formula	space group	system	observed	functional	remark	result
tetragonal CaSbSr	I4/mmm, No. 139	at p = 6 GPa	-	GGA-PBEsol	-	volume 29 Å³ per atom
tetragonal LaPt2ScZn	I-4m2, No. 119	-	-	HSE	-	volume 21 Å³ per atom
TlAlPAs	R3m	-	-	N12-SX	-	calculated direct gap Eg,dir 0.985 eV
KSe	Immm	-	-	r²SCAN	-	unit cell dimension a 5.002 Å; unit cell dimension b 6.589 Å; lattice constant c 8.974 Å; density ρ 2.652 g cm⁻³; mean NN distance 2.877 Å
cubic LiNaTe	F-43m, No. 216	-	-	GGA-PBEsol	-	min. optical phonon freq. at Γ (imag. as negative) 172.1 1/cm; average electronic part of the relative permittivity 4.638; long-wavelength index of refraction (isotropic average) 2.154; refractive index difference ne − no 0.000
monoclinic AgAu2CoIn2	C2, No. 5	-	-	GGA-PBEsol	not the ground state; without LO-TO splitting	highest phonon wavenumber at q = 0 (without LO–TO splitting) 229 1/cm
wurtzite ZnS	P63mc	+4.5% shear strain between [0001] and [11-20]	unstrained ZnS (2H, P63mc): band gap = 3.91 eV (2 K, gap at Gamma)	HSE	-	calculated direct gap Eg,dir 3.381 eV
cubic Ag3Br4Cs	Pm-3m, No. 221	-	-	DFT-LDA	-	refractive index difference ne − no 0.000
IrAl2	P-62m	-	-	DFT-LDA	-	volume 14 Å³ per atom
tetragonal ordered Cs0.5Rb1.5Se	P-4m2, No. 115	-	-	r²SCAN	-	directionally averaged hole effective mass (harmonic mean) 2.291 m0
monoclinic CN3Nb4	P2/m, No. 10	-	-	GGA-PBEsol	-	density of states N(E) averaged over approximately EF ± 0.2 eV 0.324 states/eV per atom; G_Hill 201.1 GPa; polycrystalline Young's modulus (Hill) 502.5 GPa; isotropic Poisson ratio (VRH) 0.250; longitudinal wave velocity of the polycrystalline aggregate 8.481 km s⁻¹; transverse elastic wave velocity in the polycrystal 4.899 km s⁻¹
tetragonal Al2As5GaIn2	I-4m2, No. 119	lattice fixed to that of In2GaAl2P5	-	r²SCAN	without LO-TO splitting	highest phonon wavenumber at q = 0 (without LO–TO splitting) 413 1/cm
cubic CuPt7	Fm-3m, No. 225	-	-	OFR2	doubtful	density of states N(E) averaged over approximately EF ± 0.2 eV 1.279 states/eV per atom
tetragonal AlSm2Zn	P4/mmm, No. 123	-	-	GGA-PBEsol	-	elastic constant C12 34.53 GPa; elastic constant C13 37.96 GPa; elastic constant C33 59.08 GPa; elastic constant C44 46.28 GPa; largest local spin magnetic moment μ_spin 5.650 μ_B; isotropic Poisson ratio (VRH) 0.250
rhombohedral In2Se4Zn	R3m, No. 160	lattice fixed to that of ZnIn2S4	-	r2SCAN+D3(BJ)	without LO-TO splitting	highest phonon wavenumber at q = 0 (without LO–TO splitting) 280 1/cm
tetragonal B2La2NiPdRh4	I4/mmm, No. 139	-	-	GGA-PBEsol	-	bulk modulus 176 GPa